{"compound": "As substituting for Si at the Σ13 (510)[001] symmetric tilt grain boundary in diamond-cubic Si", "system": "substituting for Si 1.7 Å from the boundary plane, charge 0, one solute atom per 1.51 nm²", "method": "r2SCAN", "remark": "not checked against measurements; a carrier is delocalized, so it depends on the cell's size", "E_seg relative to a substitutional site in bulk Si (negative if bound) [eV]": -0.15}